Crystal; Functional; Remark; Result
W adatom on a free-standing 1T-TiS2 monolayer containing a single top-layer S vacancy; RPBE on r2SCAN+rVV10 geometries; "the same calculation in r2SCAN+rVV10 missed its lab check; a lower path may be missing"; energy relative to an adatom on the pristine sheet (at the transition state for passing through) 1.32 eV
one F atom on free-standing monolayer 1H-MoS2 with O in place of one S of the upper face; HSE06-D3(BJ) on r2SCAN+rVV10 geometries; barely checked against measurements; energy relative to an adatom on the pristine sheet (at its deepest site) -0.01 eV
one Pd atom on free-standing monolayer 1T-ZrS2 with two S vacancies, one in each face and as close as they can be; RPBE on r2SCAN+rVV10 geometries; "the same calculation in r2SCAN+rVV10 missed its lab check; the empty opening is metastable"; energy relative to an adatom on the pristine sheet (at its deepest site) -0.69 eV